First-principles data

| Crystal | Case | Theory | Remark | Gallium-71 quadrupolar coupling C_Q [MHz] |
|---|---|---|---|---|
| amorphous InGaZnO4 (cooled at 3 K/ps) | Ga atom (bonded to 4 O at 1.79 to 1.89 Å), defect-free, quenched sample 4 | LAK on r²SCAN geometries | such values missed their lab check; a learned potential made the glass | -14.8 |